Calculated properties

RPA@r2SCAN predicts that NaLi7O4 (Imm2, no. 44) (remark: doubtful: the cell and its end members may not have kept one structure) has an excess enthalpy over a mechanical mixture of P42/mnm Li2O and P42/mnm Na2O of 28.89 meV/atom.